crystal	space group	case	method	remark	result
hexagonal In2SbI	P6_3mc	+1% biaxial strain parallel to (0001)	PET-OMat-S+D3(BJ) (machine-learned potential)	-	volume 40.7 Å³/atom
rhombohedral SrNi3O4	R-3c	-	PBE+U	-	net magnetic moment 0.00 μB/atom
IrAl3	R-3m	-2.4% uniaxial strain along [1-100], other dimensions held	vdW-DF-cx	doubtful	mean Fermi velocity 6.448 10⁵ m/s
trigonal SnCd2ZnO4	P3m1	-	GGA-PBE	-	density of states within about 0.2 eV of the Fermi level 0.090 states/eV per atom